First-principles data

crystal; system; method; Bader charge of the reacting Ru atom at the transition state [e]; Bader charge of the reacting C atom at the transition state [e]; Bader charge of the reacting H atom at the transition state [e]
clean Ru(0001) surface; "reaction Ir(acac)3 → C15H20IrO6* + H* (by C-H scission; Ir(acac)3 = tris(acetylacetonato)iridium) at a full inhibitor layer of (dimethylamino)trimethylsilane (bound by SiMe3(NMe2) → SiC5H14N* + ½ H2; 1.9 per nm²), less one molecule per cell,, supercell area of 1.57 nm²"; r2SCAN+rVV10; 0.09; -0.10; -0.05